Computed values

AM05 gives tetragonal SrZrO<sub>3</sub> in I4/mcm (under 3 GPa pressure) a calculated VBM–CBM gap of 3.62 eV.

DFT-r2SCAN gives trigonal CsGaCdCl<sub>6</sub> in P312 a Hill shear modulus of 6.79 GPa, an isotropic Young's modulus in the Voigt–Reuss–Hill (VRH) scheme of 18.23 GPa, an elastic stiffness c11 of 35.45 GPa, an elastic stiffness c12 of 18.92 GPa and an elastic stiffness c13 of 12.11 GPa.